HSE06 hybrid DFT gives the (110) surface of rock-salt CsCl [Fm-3m] (12.2 Å film) an ionization potential of 6.4 eV. In the lab, CsCl (Pm-3m) shows an ionisation energy of 7.71 eV (photoelectric threshold).
DFT (PBEsol) predicts that a substitutional Sn impurity at the Al site in AlGaB<sub>3</sub>N<sub>5</sub> [R3m] (1 out of 4) has an a of 2.813 angstrom, a c-axis length of 35.20 angstrom, an average nearest-neighbor distance at the 4-coordinate dopant site of 2.008 angstrom and an atomic volume change ΔΩ/Ω<sub>0</sub> of 2.770 %.
DFT-LDA predicts that the (001) face of gold [I4/mmm] (7.2 Å thin film) (remark: doubtful: it includes the strain energy of another functional's geometry) has a surface energy γ of 1.6 J/m2. When Au (Fm-3m) is measured, the mean surface energy is 1.35 J/m² (solid-vapor interface).
DFT (PBE) predicts that the (10-10) face of MoNiP<sub>2</sub> [P6<sub>3</sub>/mmc] (5.8 Å thin film) has a mean nearest-neighbor separation of 2.300 angstrom, a film thickness measured between the outermost atomic centers of 4.669 angstrom and a closest atom–atom distance of 2.203 angstrom.
DFT-LDA predicts that the (11-20) face of B<sub>2</sub>AsSb [R3m] (7.0 Å thin film) has an ionization potential of 5.2 eV.
DFT (PBE) gives SnTiMgO<sub>5</sub> [Cmc2<sub>1</sub>] an effective mass of electrons of 1.35 m_e.
DFT (PBEsol) predicts that GeSi3 [Cmcm] has a volume per atom of 21 Å3/atom.
DFT-LDA predicts that the (001) face of zinc tin trioxide [C2/m] (5.8 Å thin film) has an electron affinity χ of 5.9 eV.
DFT (PBE) gives Sb substituting for S in GeS [R3m] (under -3% of biaxial strain in the (0001) plane, 12.5% Sb) a theoretical gap between the highest occupied and lowest unoccupied levels of 0.000 eV.
DFT (PBEsol) predicts that a neutral monovacancy in β-cobalt metal (27 atoms per supercell, pure elements as reference) has a defect formation enthalpy ΔH<sub>f</sub> of 2.1 eV. In experiments on Co (fcc, Fm-3m), the vacancy formation energy is 1.25 eV (polycrystal, 833 to 1333 K, inferred from quenched-in internal friction, attribution to single vacancies uncertain, quenching).
DFT (PBEsol) predicts that the (10-10) face of AgYSi [P-62m] (18.0 Å thin film) has a mean nearest-neighbor separation of 2.732 angstrom, a film thickness measured between the outermost atomic centers of 16.93 angstrom and a closest atom–atom distance of 2.624 angstrom.
DFT (PBEsol) gives a neutral Y-on-Sc antisite defect in ScY [P-6m2] (-2.4% biaxial strain in the (0001) plane, 36-atom supercell) a density of states within about 0.4 eV of the Fermi energy of 1.681 states/eV per atom.